* O at an asymmetric GB (misorientation angle 22°, planes (10 -9 -1 7)/(5 -11 6 7)) in Ru (hcp), lowest arrangement found, 6.75 solute atoms per nm²: PBEsol (remark: not checked against measurements) ΔE<sub>seg</sub> averaged per solute atom, reference most stable site in bulk Ru (negative = bound) -2.61 eV